We ran r²SCAN+rVV10 on the band of the O-H stretch of hydrogen-bonded OH bonded to Si (2 modes per cell) at the reacting site after the step O-MoCl4* + N2H4 → O-MoCl3(NHNH2)* + HCl (earlier: MoCl5 binds at O-H and loses Cl as HCl) on SiO₂(101) (α-cristobalite, 4.9 single silanols/nm²) (1.6 nm² cell) (remark: such values missed their lab check in r2SCAN+rVV10; the product may have lower forms) and found that its harmonic wavenumber (intensity-weighted mean) is 3583 cm-1 and its harmonic wavenumber with D in place of H is 2612 cm-1.
We ran r2SCAN meta-GGA on Si on Zr's site next to interstitial O in monoclinic ZrO2 in P21/c (charge -2, at a 3-fold site of O, C1 symmetry, local vibrational mode: the 2nd highest of 3) (remark: its lab check passed, but had no case like this) and found that its harmonic wavenumber is 901 cm-1, its harmonic wavenumber (72-site cell, one k-point) is 919 cm-1 and its harmonic wavenumber (³⁰Si in place of ²⁸Si at the defect's Si) is 892 cm-1.